Computed values

PET-OMat-S (machine-learned potential) gives a neutral vacancy on the boron sublattice in B6MoZr2 (space group P6/mmm, #191) (27-atom simulation cell, with respect to the elemental phases) a formation energy of 1.69 eV.

MACE-MPA-0 (machine-learned potential) gives the (101) facet of FeTi4 (space group I4/m, #87) (11.0 Å thick film) a γ_surf of 2.14 J/m^2.

r2SCAN predicts that the (10-11) facet of Nb4Sn2V (space group R-3m, #166) (8.0 Å thick film) has a WF of 3.82 eV.

PBEsol predicts that Ag substituting for Mg in Mg2InSbN4 (space group Pmn21) (1 in 16) has a total spin moment per cell of 1 μB and a largest on-site spin moment of 0.241 μB.

WC predicts that aluminum substituting for silicon in As4GeSiZn2 (space group I-42m, #121) (site fraction 1/4) has a theoretical energy separation between the highest filled and lowest empty states of 0.000 eV.

r2SCAN predicts that a neutral In interstitial in In6GaN7 (space group Imm2) (28-atom cell) has a largest displacement magnitude among host-lattice atoms of 1.003 Å.

HSE06 predicts that Cd8SeTe7 (space group R3m) has a theoretical widest band gap in the vicinity of the Fermi level of 1.298 eV and a theoretical energy separation between the highest filled and lowest empty states of 1.298 eV.

HISS predicts that the (001) facet of Nb8TaTi2 (space group C2/m, #12) (12.3 Å thick film) has a WF of 3.66 eV.

HSE06 predicts that bromine substituting for oxygen (site 3 of 3) in Ba2LaO6Ru (space group P-1, #2) (site fraction 1/18) (remark: not the ground state) has an energy of substitution of 2.55 eV.

r2SCAN gives Au4LaMg2Zn (space group R-3m, #166) a cell parameter a of 4.529 Å, a unit-cell edge length c of 27.18 Å, a ρ of 10.73 g/cm^3, an average nearest-neighbor distance of 2.795 Å and a minimum distance between any two atoms of 2.712 Å.

optPBE-vdW gives HfNi3Zn2 (space group P-3m1) a DOS within ~0.4 eV of E_F of 0.608 states/eV per atom.

r2SCAN+D3(BJ) predicts that the (11-20) facet of Ag2AlBa (space group R-3m, #166) (11.4 Å thick film) has a γ_surf of 0.96 J/m^2.

PBEsol+SOC gives Cu2InMn (space group Fm-3m, #225) a magnetic moment of 0.94 Bohr magnetons per atom. As measured, Cu2InMn (Fm-3m) has a saturation moment per atom of 0.988 μB (L21, spontaneous magnetisation at 4.2 or 5 K).

r2SCAN gives the (010) facet of Al2Ca3Ge4 (space group C2/m, #12) (8.2 Å thick film) a γ_surf of 1.02 J/m^2.

PBEsol predicts that the (110) facet of Nb4Ru5Zn (space group P4/mmm, #123) (8.9 Å thick film) has a γ_surf of 2.20 J/m^2.

MACE-MPA-0 (machine-learned potential) predicts that the (11-20) surface of Pt2CuZn (space group R-3m) (4.1 Å film) has a γ_surf of 1.61 J/m^2.

MS-B86bl predicts that Al substituting for Si in Zr5Si3 (space group P-31m) (1 in 18) has a DOS within ~0.4 eV of E_F of 0.504 states/eV per atom.

vdW-DF gives the (010) facet of ordered Mg0.5Hg0.5S (space group Pmc21, #26) (14.0 Å thick film) (remark: doubtful: it includes the strain energy of another functional's geometry) a γ_surf of 0.38 J/m^2.

AM05 predicts that the (100) facet of Co2GaZn2 (space group P4/mbm, #127) (11.8 Å thick film) (remark: doubtful: it includes the strain energy of another functional's geometry) has a γ_surf of 2.28 J/m^2.

r2SCAN gives the (11-20) facet of AuFePt2 (space group R-3m, #166) (5.5 Å thick film) a WF of 4.90 eV.

LDA gives Hf2PbPt (space group P4/mmm, #123) a DOS within ~0.4 eV of E_F of 0.865 states/eV per atom.

SevenNet-l3i5 (machine-learned potential) predicts that the (110) surface of RhO2 (space group Pa-3) (10.2 Å film) has a γ_surf of 1.50 J/m^2.

r2SCAN+SOC gives the (11-20) facet of AsAuSr (space group P-6m2, #187) (8.9 Å thick film) an EA of 3.32 eV.

PET-OMat-S (machine-learned potential) gives a neutral Al vacancy in AlNbO4 (space group F-43m) (24-atom cell, from the pure elements) a formation energy of 14.01 eV.